{"compound": "trigonal Zr₆CN", "space_group": "P-31c, #163", "method": "DFT (r2SCAN)", "states at the Fermi level [per eV per atom]": 0.80}